Calculated properties

HSE06 predicts that an atomically thin sheet of Y3ICl2 has a WF of 4.46 eV.
LDA predicts that MnP-type NiGe (0 1 0) (d_slab = 6.9 Å) has a ⟨d_NN⟩ of 2.299 angstrom, a slab thickness between the outermost nuclei of 5.176 angstrom and a shortest interatomic contact of 2.289 angstrom.
PBE predicts that Cs2CdClF3 (space group Immm) has a formation energy from the elements of -2.24 eV/atom.
PBEsol gives the (110) surface of HfWFe2 (space group P4/mmm) (8.5 Å film) (remark: doubtful) a ⟨d_NN⟩ of 2.485 angstrom, a slab thickness between the outermost nuclei of 6.787 angstrom and a shortest interatomic contact of 2.382 angstrom.
PBE predicts that the (100) surface of Sc2O3 (space group C2/m) (5.6 Å film) has a conduction band minimum below the vacuum level of 2.33 eV.
HSE06@PBE predicts that a neutral O vacancy in a sheet of LiOH (24-atom cell) (remark: doubtful) has an ionization energy of 5.90 eV.
PBE predicts that Nb2Sc2SrBa3O12 (space group P4mm) (remark: doubtful: the cell and its end members may not have kept one structure) has a mixing enthalpy with respect to P4/mmm Ba2ScNbO6 and P4/mmm Sr2ScNbO6 of 0.567 meV atom⁻¹.
r2SCAN predicts that B(C) in Hf4CN3 (space group Pm-3m) (1/4 substitution) has a near-Fermi-level density of states (DOS, window half-width ≈ 0.4 eV) of 0.255 states/eV per atom.